Calculated properties

We ran HSE06-D3(BJ)//r2SCAN+rVV10 with a ωB97M-V cluster correction on the reaction Si-H* + Ga(NMe2)3 → Si-Ga(NMe2)2* + HNMe2 (ligand exchange on a hydrogen-ended surface) on Si(100)-(2×1):H (one H per dimer atom) (cell area 1.18 nm²) (remark: not checked against measurements) and found that its adsorption energy before reaction (negative if bound) is -0.73 eV, its reaction energy (from the separated reactants to the separated products) is -0.74 eV, its reaction energy (from the separated reactants to the adsorbed products, before desorption) is -1.73 eV and its desorption energy of the gaseous product is 0.99 eV.
When one H2 molecule in GeSe glass is calculated with rev-vdW-DF2 on r2SCAN+rVV10 geometries (remark: not checked against measurements; a learned potential made the glass), the solution energy at the lowest site (from the free gas, negative if bound, median over 5 cells) is -0.01 eV.
When the dissociation of adsorbed CH<sub>3</sub>CH(CH<sub>3</sub>)OH into adsorbed CH<sub>3</sub>CH(CH<sub>3</sub>)O and H on CH<sub>2</sub>CHCHCH<sub>2</sub>-precovered Mo(110) (1.8 CH<sub>2</sub>CHCHCH<sub>2</sub> per nm²) (supercell area of 1.12 nm²) is calculated with harmonic transition-state theory on r2SCAN+rVV10//rev-vdW-DF2 (remark: the same calculation in rev-vdW-DF2 missed its lab check on clean surfaces' barriers; the layer has a lower arrangement that the search missed; any barrier to entering the layer is left out; may be too fast, as any rise to the separated fragments isn't counted), the log10 of the reaction probability per collision from the gas (300 °C, if the layer doesn't block it) is 0.0.
When the reaction Ga (adatom) + As (top layer) → Ga (top layer) + As (adatom) (an adatom's exchange into the top layer) on clean Si(001)-2×1 whose outermost atomic layer is As (2.36 nm² supercell) is calculated with HSE06-D3(BJ)//r2SCAN+rVV10 (remark: not checked against measurements), the activation barrier is 1.64 eV and the reverse barrier is 1.23 eV.